Computed values

TlBr2Cl [Pnna] / r2SCAN + spin-orbit coupling / SOC-induced valence-band spin splitting: 0.00 meV / VB spin-splitting coefficient α: 0.00 eV Å / conduction-band spin splitting: 0.00 meV / k-linear conduction-band spin-splitting coefficient: 0.00 eV Å
Sr2(CN2)Br2 [C2/m] / r2SCAN + spin-orbit coupling / SOC-induced valence-band spin splitting: 0.00 meV / VB spin-splitting coefficient α: 0.00 eV Å / conduction-band spin splitting: 0.00 meV / k-linear conduction-band spin-splitting coefficient: 0.00 eV Å
FrTl(SO4)2 [R-3] / r2SCAN + spin-orbit coupling / SOC-induced valence-band spin splitting: 0.00 meV / VB spin-splitting coefficient α: 0.00 eV Å / conduction-band spin splitting: 0.00 meV / k-linear conduction-band spin-splitting coefficient: 0.00 eV Å
C18H36F6N4NiO6S4 [P-1] / r2SCAN + spin-orbit coupling / SOC-induced valence-band spin splitting: 0.00 meV / VB spin-splitting coefficient α: 0.00 eV Å / conduction-band spin splitting: 0.00 meV / k-linear conduction-band spin-splitting coefficient: 0.00 eV Å
Rb4Ac3BiS8 [R-3m] / r2SCAN + spin-orbit coupling / SOC-induced valence-band spin splitting: 0.00 meV / VB spin-splitting coefficient α: 0.00 eV Å / conduction-band spin splitting: 0.00 meV / k-linear conduction-band spin-splitting coefficient: 0.00 eV Å
C10H9NO3S [P-1] / r2SCAN + spin-orbit coupling / SOC-induced valence-band spin splitting: 0.00 meV / VB spin-splitting coefficient α: 0.00 eV Å / conduction-band spin splitting: 0.00 meV / k-linear conduction-band spin-splitting coefficient: 0.00 eV Å
C12H18N8O6 [P-1] / r2SCAN + spin-orbit coupling / SOC-induced valence-band spin splitting: 0.00 meV / VB spin-splitting coefficient α: 0.00 eV Å / conduction-band spin splitting: 0.00 meV / k-linear conduction-band spin-splitting coefficient: 0.00 eV Å
Rb2AuH3 [C2/c] / r2SCAN + spin-orbit coupling / SOC-induced valence-band spin splitting: 0.00 meV / VB spin-splitting coefficient α: 0.00 eV Å / conduction-band spin splitting: 0.00 meV / k-linear conduction-band spin-splitting coefficient: 0.00 eV Å
C6H10O5 [P21] / r2SCAN + spin-orbit coupling / SOC-induced valence-band spin splitting: 0.00 meV / conduction-band spin splitting: 0.00 meV
As6O13 [P21/m] / r2SCAN + spin-orbit coupling / SOC-induced valence-band spin splitting: 0.00 meV / VB spin-splitting coefficient α: 0.00 eV Å / conduction-band spin splitting: 0.00 meV / k-linear conduction-band spin-splitting coefficient: 0.00 eV Å
BiCuP2Se6 [R-3] / r2SCAN + spin-orbit coupling / SOC-induced valence-band spin splitting: 0.00 meV / VB spin-splitting coefficient α: 0.00 eV Å / conduction-band spin splitting: 0.00 meV / k-linear conduction-band spin-splitting coefficient: 0.00 eV Å
MgCd3(CO3)4 [R-3] / r2SCAN + spin-orbit coupling / SOC-induced valence-band spin splitting: 0.00 meV / VB spin-splitting coefficient α: 0.00 eV Å / conduction-band spin splitting: 0.00 meV / k-linear conduction-band spin-splitting coefficient: 0.00 eV Å
CaYPS [R3m] / r2SCAN + spin-orbit coupling / SOC-induced valence-band spin splitting: 0.00 meV / conduction-band spin splitting: 0.00 meV / k-linear conduction-band spin-splitting coefficient: 0.06 eV Å
Ga(NH3)3F3 [P21/c] / r2SCAN + spin-orbit coupling / SOC-induced valence-band spin splitting: 0.00 meV / VB spin-splitting coefficient α: 0.00 eV Å / conduction-band spin splitting: 0.00 meV / k-linear conduction-band spin-splitting coefficient: 0.00 eV Å
Na3PO2S2 [Pbca] / r2SCAN + spin-orbit coupling / SOC-induced valence-band spin splitting: 0.00 meV / VB spin-splitting coefficient α: 0.00 eV Å / conduction-band spin splitting: 0.00 meV / k-linear conduction-band spin-splitting coefficient: 0.00 eV Å
C10H2F4 [P21/c] / r2SCAN + spin-orbit coupling / SOC-induced valence-band spin splitting: 0.00 meV / VB spin-splitting coefficient α: 0.00 eV Å / conduction-band spin splitting: 0.00 meV / k-linear conduction-band spin-splitting coefficient: 0.00 eV Å
KGaS2 [C2/c] / r2SCAN + spin-orbit coupling / SOC-induced valence-band spin splitting: 0.00 meV / VB spin-splitting coefficient α: 0.00 eV Å / conduction-band spin splitting: 0.00 meV / k-linear conduction-band spin-splitting coefficient: 0.00 eV Å
C34H22N4O8 [P-1] / r2SCAN + spin-orbit coupling / SOC-induced valence-band spin splitting: 0.00 meV / VB spin-splitting coefficient α: 0.00 eV Å / conduction-band spin splitting: 0.00 meV / k-linear conduction-band spin-splitting coefficient: 0.00 eV Å
MgIn2N2 [R-3m] / r2SCAN + spin-orbit coupling / SOC-induced valence-band spin splitting: 0.00 meV / VB spin-splitting coefficient α: 0.00 eV Å / conduction-band spin splitting: 0.00 meV / k-linear conduction-band spin-splitting coefficient: 0.00 eV Å
ScVO2(SeO3)2 [P21/c] / r2SCAN + spin-orbit coupling / SOC-induced valence-band spin splitting: 0.00 meV / VB spin-splitting coefficient α: 0.00 eV Å / conduction-band spin splitting: 0.00 meV / k-linear conduction-band spin-splitting coefficient: 0.00 eV Å
Rb2NaRhH6 [P-3m1] / r2SCAN + spin-orbit coupling / SOC-induced valence-band spin splitting: 0.00 meV / VB spin-splitting coefficient α: 0.00 eV Å / conduction-band spin splitting: 0.00 meV / k-linear conduction-band spin-splitting coefficient: 0.00 eV Å
In10SnS14 [Pm] / r2SCAN + spin-orbit coupling / SOC-induced valence-band spin splitting: 0.00 meV / VB spin-splitting coefficient α: 0.06 eV Å / conduction-band spin splitting: 0.00 meV
C12H11NO3 [P-1] / r2SCAN + spin-orbit coupling / SOC-induced valence-band spin splitting: 0.00 meV / VB spin-splitting coefficient α: 0.00 eV Å / conduction-band spin splitting: 0.00 meV / k-linear conduction-band spin-splitting coefficient: 0.00 eV Å
C8H11N9O5 [P21/m] / r2SCAN + spin-orbit coupling / SOC-induced valence-band spin splitting: 0.00 meV / VB spin-splitting coefficient α: 0.00 eV Å / conduction-band spin splitting: 0.00 meV / k-linear conduction-band spin-splitting coefficient: 0.00 eV Å